Simulation summary

| Formula | Symmetry | System | Method | Remark | Result |
|---|---|---|---|---|---|
| MoSi2 | I4/mmm | cleavage fracture on a (001) plane decorated with P_Si substitutional defects, C11b structure, 2.44 P per nm² or 1 per 4 primitive cells of the plane, charge-neutral cell, cleaved between atomic planes 1.33 Å apart, Si-terminated on both sides, P at the relaxed surface after cleavage | DFT (r2SCAN) | - | WF (of the face with P) 4.61 eV |
| Al_Cd-doped wurtzite CdS (P63mc, 1.39% of Cd sites, 2.8×10²⁰ cm⁻³) | - | periodically repeated neutral impurity, at the pure host's r2SCAN+rVV10 lattice constants, SOC not included | TASK on r2SCAN geometries | not checked against measurements | v_doped/v_undoped (band velocity at the Fermi surface, supercell folding corrected) 1; spectral weight of the unfolded band at the Fermi surface 99 %; Al contribution to the band at the Fermi level 0.4 %; Fermi-surface band character from the original atom on the dopant site, before substitution 0.7 % |
| AbC AcB-stacked antiparallel bilayer PbCl2 of CdI2 type | - | stacking written from the bottom layer up, anion sites capitalized | DFT (LDA) | not checked against measurements | vertical distance between the nearest atomic planes of adjacent layers 2.498 angstrom; potential step ΔV (upper minus lower vacuum) -113.2 mV; rigid-layer shear mode frequency 20.4 cm⁻¹; layer-breathing mode (LBM) frequency for rigid layers 28.1 cm⁻¹; ΔV (electrostatic potential averaged over atomic sites, top layer − bottom layer) -114.0 mV |
| hydroxylated m-HfO2(001) surface at a bridging OH coverage of 7.6 nm⁻² | - | band of the antisymmetric Hf-O stretch of O bonded to two Hf and Mo (mixed with the antisymmetric Mo-O stretch of O bonded to two Hf and Mo; the higher in wavenumber of 2 such; one mode per cell) at the reacting site after the step O-H* + O-MoO2Cl* → (O)2MoO2* + HCl (earlier: MoO2Cl2 binds at O-H and loses Cl as HCl), cell area 1.1 nm² | r2SCAN+rVV10 | the product may have lower forms | mean internuclear distance r of the bonds taking part in the stretch 2.103 angstrom; longitudinal Cartesian force constant between the bonded atoms 6.3 eV/Å²; share of the assigned vibration in the band 40 % |
| porous organosilicate glass (SiCOH) with two methyl groups to three Si (modelled as Si27C18O45H54) | - | reaction Si-O + H2S → Si-SH + H-O of one molecule with one Si-O bond, at one 1.63 Å bond picked as typical, with the attacked Si bonded to 3 O and 1 C, and the leaving O to 2 Si at an angle of 143° to the bond | rev-vdW-DF2 on r2SCAN+rVV10 geometries | the same calculation in r2SCAN+rVV10 missed its lab check on reaction energies; the glass is a bond-switching model | product-state energy with the free molecule plus empty glass as the zero of energy (negative = more stable) 0.71 eV |
| alpha-Ga2O3 | R-3c | nickel at an interstitial site, q = +2, S = 2/2, without phonon–carrier scattering, n_def = 1×10²⁰ cm⁻³ | r2SCAN + T-matrix and Boltzmann transport | this method missed its lab check on dopants that give free carriers; the defect's scattering is probably a little low; leaves out scattering by the defect's spin or reorientation | average inverse relaxation time for phonon-defect scattering at 1.5 THz 4.0 ns⁻¹; average inverse relaxation time for phonon-defect scattering at 2 THz 14 ns⁻¹; average inverse relaxation time for phonon-defect scattering at 3 THz 110 ns⁻¹; average inverse relaxation time for phonon-defect scattering at 4 THz 150 ns⁻¹; average inverse relaxation time for phonon-defect scattering at 6 THz 130 ns⁻¹; average inverse relaxation time for phonon-defect scattering at 8 THz 170 ns⁻¹ |
| reduction half-reaction of [Cu(C9H6NO)(H2O)3]⁺ in aqueous solution, [Cu(C9H6NO)(H2O)3]⁺ + e⁻ → [Cu(C9H6NO)(H2O)] + 2 H2O | - | ligand, in any protonation state: 8-hydroxyquinolinate | ωB97M-V/SMD//B3LYP-D4 with 12 explicit outer waters | the method's mean absolute error on like measurements is 0.19 V | standard redox potential (vs. SHE) -0.15 V |
| Cu2O(111) (clean surface) | - | surface Cu atom (bonded to O, and to 2 C of the adsorbate; 0.4 Å below the adsorbate-free surface's top heavy atom) beside intact adsorbed Ru(EtCp)2, 0.81 nm⁻² coverage | HSE06 ΔSCF on r2SCAN+rVV10 geometries | its lab check passed, but had no case like this; another termination may be more stable; the surface is metastable, as it has a lower form; less sure for a transition metal in a compound | ΔBE(Cu 2p3/2) vs. the substrate peak 0.54 eV |
| the reaction CH2* → CH* + H* on Rh(100) | - | - | harmonic transition-state theory on r2SCAN+rVV10//rev-vdW-DF2 | the same calculation in rev-vdW-DF2 missed its lab check on barriers | decadic logarithm of the forward rate coefficient in s⁻¹ at 200 °C 13.0; decadic logarithm of the forward rate coefficient in s⁻¹ at 300 °C 13.1; decadic logarithm of the forward rate coefficient in s⁻¹ at 400 °C 13.1; log10 of the reverse rate constant in s⁻¹ at 300 °C, per site at unit coverages 5.5 |
| θ-CuAl2 (211) twin boundary with Sn replacing Al | - | solute concentration per unit boundary area: 2.71 nm⁻² | r2SCAN + Landauer transport | this method missed its lab check on pure metals' clean boundaries; may include another fault beside the boundary; may not be converged | solute-induced increase in specific grain boundary resistance 0.022 fΩ m²; AR 0.936 fΩ m²; mean electron reflectance 47.1 %; Landauer conductance per unit area 0.5032 ×10¹⁵ S/m² |
| 3C-CSi | F-43m | titanium atom occupying a carbon lattice site, charge state +1, 1 unpaired electron, off-center Ti, resembling a vacancy-interstitial pair, phonon-carrier scattering neglected, defect concentration 1×10²⁰ cm⁻³ | r2SCAN + T-matrix and Boltzmann transport | this method missed its lab check on dopants that give free carriers; the defect's scattering is probably a little low; leaves out scattering by the defect's spin or reorientation; may not be converged in the phonon mesh | κ_lat at 300 K with boundary scattering (L = 20 nm) 24.7 W/(m·K); κ_lat at 300 K with boundary scattering (L = 100 nm) 46.1 W/(m·K); κ_lat at 300 K with boundary scattering (L = 1000 nm) 74.7 W/(m·K) |
| the aqueous cleavage of the Ti-O bond of Ti(OH)3-OTi(OH)3 (a cluster model of TiO2) by HF | - | no further explicit waters, etchant at 1 mol/L, a path on which the metal first binds the new group | r2SCAN-D4/SMD//B3LYP-D4 | this method missed its lab check; the metal has fewer neighbors than in many solids, so may react far more easily than its film; the metal may hold too few waters; ωB97M-V's barriers on metals are below measured ones; forms with a further bridge, which can be much lower, were left out | ΔG‡ at 25 °C (maximum rise in G from the reactants or any prior minimum) 63.9 kJ/mol; log10(k_Eyring/s⁻¹) per bond at 25 °C with 1 mol/L etchant 1.6 |
| Si(100)(2×1) with two H atoms per dimer (one on each Si) | - | etch step (*Si)2(*SiH)Si• + NF3(g) → (*Si)2(*SiH)SiF + NF2(g) (the dangling bond taking F from NF3), 1.18 nm² surface cell | rev-vdW-DF2//r2SCAN+rVV10 | not checked against measurements | E_ads of the reactant (negative if bound) -0.14 eV; ΣE(isolated products) − ΣE(isolated reactants) -3.02 eV; energy of reaction from infinitely separated reactants to surface-bound products prior to desorption -3.16 eV; desorption energy E_des of the volatile product 0.13 eV |
| Al3Ni2 | P-3m1 | isolated [10-10] nanowire with a diameter of 0.61 nm, made, wire stoichiometry Al9Ni6, 15 atoms in the 1D unit cell | DFT (r2SCAN) | not checked against measurements | excess energy with respect to bulk at 0 K 1.172 eV/atom; surface excess energy based on nominal area at 0 K 2.12 J m-2 |
| CH3CH(CH3)OH* → CH3CH(CH2)OH* + H* reaction on toluene-precovered (1.1 toluene/nm²) Mo(110) | - | surface cell area 1.75 nm² | harmonic transition-state theory on RPBE//rev-vdW-DF2 | may be too fast, as any rise to the separated fragments isn't counted | decadic logarithm of the forward rate coefficient in s⁻¹ at 200 °C 2.8; decadic logarithm of the forward rate coefficient in s⁻¹ at 300 °C 4.5; decadic logarithm of the forward rate coefficient in s⁻¹ at 400 °C 5.7 |
| decomposition of SiHN(C(CH3)(NCH(CH3)2))(CH(CH3)2)* into SiN(C(CH3)(NCH(CH3)2))(CH(CH3)2)* and H* on the Ni/Si termination of NiSi(010) (b < a < c axis convention) | - | - | rev-vdW-DF2 | - | Si-H bond length in the transition state (breaking bond) 1.89 angstrom; transition-state imaginary-mode wavenumber with immobile slab atoms, sign dropped 412 cm⁻¹; Bader charge on the adsorbate in the transition state (net) -1.33 e; ZPVE correction to the forward barrier height -0.13 eV |
| an extra Ta atom in amorphous Al2O3 | - | Fermi level at mid-gap | DFT (r2SCAN) | not checked against measurements; a learned potential made the glass; a higher charge may be more stable | energetically favoured charge state 3 e |
| low quartz (O2Si) | - | aluminum–gallium defect pair (Al_{Si}–Ga_{Si}), charge -1, spin 1/2, about C1 symmetry, nucleus: Si with 4 O at 1.58 to 1.62 Å, 3.91 Å from the atom with the most spin | hybrid DFT (HSE06) | the isotropic part lacks core polarization | ²⁹Si HFC Axx (principal value of smallest magnitude) 0.52 MHz; ²⁹Si principal hyperfine coupling constant (intermediate in magnitude) 1.34 MHz; ²⁹Si A-tensor eigenvalue of greatest magnitude 1.62 MHz |
| aqueous conversion of [Ce(C6H12NO4)(H2O)4]²⁺ (distorted dodecahedral, doublet, ligand bound by 2 alcohol OH, 1 amine N and 1 carboxyl O, protonated at coordinated alcohol O ×2) to [Ce(C6H12NO4)(H2O)5]²⁺ (capped square antiprismatic, doublet, ligand bound by 2 alcohol OH, 1 amine N and 1 carboxyl O, protonated at coordinated alcohol O ×2) | - | balanced by liquid water; ligand, in any protonation state: bicinate | r2SCAN-D4/SMD//B3LYP-D4 with no outer waters | not checked against measurements; Ce's f orbital was held fixed, which can move it by several kJ/mol | ΔG° at 25 °C 1.5 kJ/mol |
| ceria (CeO2) | - | scandium atom occupying a cerium lattice site, μ_tot(q = 0) = 1 μB, μ_tot(q = -1) = 0 μB | HISS | such values missed their lab check | ΔE_rel at q = 0, initial geometry q = -1 1.26 eV; dimensionless Huang–Rhys coupling constant S for the defect relaxing in charge state 0 from its charge -1 geometry 45; effective phonon energy at charge 0, 0/-1 configuration coordinate 25 meV; ΔE_rel at q = -1, initial geometry q = 0 1.62 eV; dimensionless Huang–Rhys coupling constant S for the defect relaxing in charge state -1 from its charge 0 geometry 54; effective phonon energy at charge -1, 0/-1 configuration coordinate 28 meV |
| wurtzite AlN | P63mc | Li on Al's site, with the pure elements as reservoirs | hybrid DFT (HSE06) | not checked against measurements | formation energy at the VBM for charge state +1 6.15 eV |
| bare W(110) surface | - | gain peak (mostly the antisymmetric deformation of CH3 bonded to C) in the infrared difference spectrum (after less before, reacting groups only, field normal to the surface, 20 cm-1 line width) of the step Ru(dmbd)(CO)3 → Ru(dmbd)(CO)2* + CO* (dmbd = 2,3-dimethylbutadiene), cell area 1.1 nm² | r2SCAN+rVV10 | such values missed their lab check in r2SCAN+rVV10; the product may have lower forms | harmonic wavenumber 1478 cm⁻¹ |
| amorphous In-Ga-Zn oxide (In:Ga:Zn = 3:2:1) | - | O atom (bonded to 2 Ga and 1 Zn at 1.85 to 2.12 Å), defect-free, quenched sample 3 | LAK on r2SCAN geometries | such values missed their lab check; a learned potential made the glass; the sign means little, as η is near 1 | C_Q (e²qQ/h) of ¹⁷O -4.92 MHz |
| amorphous Ga-Zn-O with Ga:Zn = 1:1 | - | Zn atom (bonded to 4 O; 3.27 Å from the defect) at interstitial H (charge -1; as H on metal; nearest metals Zn at 1.6 Å, Zn at 1.8 Å, Ga at 2.9 Å, Zn at 3.2 Å and Zn at 3.3 Å) | DFT (r2SCAN) | not checked against measurements; a learned potential made the glass; usually not the lowest form at this charge; without the cell's charged background, about 0.2 eV higher per unit of positive charge; with the core hole its sign may differ | Zn 1s binding energy shift in the initial-state approximation, relative to the Zn mean in the pristine film 0.13 eV; Zn 1s BE shift (initial state only, same atom, defective minus pristine) -0.09 eV |